Computed values

[DFT (PBEsol)] perovskite SrZrO3 with 1 Mg for Zr and 1 O vacancy in 8 formula units, lowest arrangement found, stress-free, space group P1, pseudocubic axes a ≤ b ≤ c (remark: not checked against measurements; includes local shifts around the defects): mean polar displacement of Zr along a = 0.014 Å, mean polar displacement of Zr along b = 0.040 Å, mean polar displacement of Zr along c = 0.007 Å